Simulation summary

Task: estimate the PBEsol result for MoCo₈ in I4/mmm.
Answer: unit cell dimension a 7.433 Å, lattice constant c 3.497 Å, crystallographic density Dx 9.751 g/cm³, avg. NN distance rNN 2.426 Å and shortest interatomic distance 2.415 Å

Q: What does r²SCAN give for I substituting for Se in Y2MnSe4 in I41/amd (1 in 16)?
A: The unit cell dimension a is 8.222 Å, the lattice constant c is 11.62 Å, the ⟨d⟩ from the doped site to its 4 NNs is 3.102 Å and the volume change per atom is 1.123 %.

Q: What does r²SCAN give for a substitutional aluminum impurity at the nickel site in LaNiO₂ in P4/mmm (substituted fraction x = 1/8)?
A: The unit cell dimension a is 3.939 Å, the lattice constant c is 3.389 Å, the ⟨d⟩ from the doped site to its 4 NNs is 1.881 Å and the volume change per atom is 0.108 %.

Task: estimate the r²SCAN result for Ta₅Cu₄Ge₄ in I4/m.
Answer: unit cell dimension a 10.25 Å, lattice constant c 3.666 Å, crystallographic density Dx 12.50 g/cm³, avg. NN distance rNN 2.473 Å and shortest interatomic distance 2.373 Å

Q: What does r²SCAN give for a substitutional carbon impurity at the nitrogen site in RhCo₃N in Pm3̄m (substituted fraction x = 1/8)?
A: The unit cell dimension a is 3.766 Å, the ⟨d⟩ from the doped site to its 6 NNs is 1.877 Å and the volume change per atom is 0.307 %.

Task: estimate the r²SCAN result for La₃Cu in Pnma.
Answer: unit cell dimension a 7.151 Å, unit-cell edge length b 10.47 Å and lattice constant c 6.729 Å

Q: What does r²SCAN give for Ga8As7Sb in P3m1?
A: The unit cell dimension a is 4.036 Å and the lattice constant c is 26.64 Å.

Task: estimate the r²SCAN result for a substitutional indium impurity at the gallium site (site 3 of 3) in Ga₅AlN₅As in P3 (with 6.67% indium).
Answer: unit cell dimension a 5.759 Å, lattice constant c 5.408 Å, ⟨d⟩ from the doped site to its 4 NNs 2.168 Å and volume change per atom 1.675 %

Q: What does r²SCAN give for Li substituting for Zn (next to 1 Pd and 2 Zn) in Ba3Pd2Zn4 in C2/m (1 in 12)?
A: The unit cell dimension a is 12.15 Å, the unit-cell edge length b is 4.531 Å, the lattice constant c is 9.105 Å, the ⟨d⟩ from the doped site to its 3 NNs is 2.735 Å and the volume change per atom is 0.813 %.

Task: estimate the r²SCAN result for PtPdAgB in R3m.
Answer: unit cell dimension a 3.134 Å, lattice constant c 20.22 Å, crystallographic density Dx 12.17 g/cm³, avg. NN distance rNN 2.305 Å and shortest interatomic distance 2.090 Å

Q: What does r²SCAN give for LaPtSi in Fdd2?
A: The unit cell dimension a is 6.040 Å, the unit-cell edge length b is 6.044 Å, the lattice constant c is 14.60 Å, the crystallographic density Dx is 9.024 g/cm³, the avg. NN distance rNN is 2.695 Å and the mean nearest-neighbour (NN) distance of platinum for a coordination number of 3 is 2.450 Å.

Task: estimate the r²SCAN result for a substitutional titanium impurity at the zirconium site in ZrCuGe in Pnma (substituted fraction x = 1/8).
Answer: unit cell dimension a 6.523 Å, unit-cell edge length b 3.977 Å, lattice constant c 7.361 Å, ⟨d⟩ from the doped site to its 16 NNs 3.037 Å and volume change per atom -1.233 %

Q: What does r²SCAN give for BaYCu2Ge2 in P-3m1?
A: The unit cell dimension a is 4.352 Å and the lattice constant c is 8.117 Å.

Task: estimate the r²SCAN result for a substitutional zirconium impurity at the magnesium site in magnesium metasilicate ilmenite (substituted fraction x = 1/8).
Answer: unit cell dimension a 4.757 Å, lattice constant c 13.88 Å, ⟨d⟩ from the doped site to its 6 NNs 2.218 Å and volume change per atom 3.458 %

Q: What does r²SCAN give for a substitutional arsenic impurity at the tin site in SrIr₂SnSb in P4/nmm (with 12.5% arsenic)?
A: The unit cell dimension a is 4.447 Å, the lattice constant c is 10.99 Å, the ⟨d⟩ from the doped site to its 4 NNs is 2.525 Å and the volume change per atom is -0.848 %.

Task: estimate the r²SCAN result for a substitutional selenium impurity at the phosphorus site (next to 1 Al and 3 In) in In₃AlP₂Sb₂ in Pm (substituted fraction x = 1/8).
Answer: unit cell dimension a 6.040 Å, unit-cell edge length b 4.368 Å, lattice constant c 8.752 Å, ⟨d⟩ from the doped site to its 4 NNs 2.714 Å and volume change per atom 1.385 %